With r2SCAN+rVV10, we obtain for SF6 adsorbed on Si(110), with one H on each top Si atom (coverage 0.80 per nm², intact) a nearest nonbonded approach of adsorbate F to surface Si of 3.48 angstrom and a largest S-F bond length change upon adsorption of 0.002 angstrom.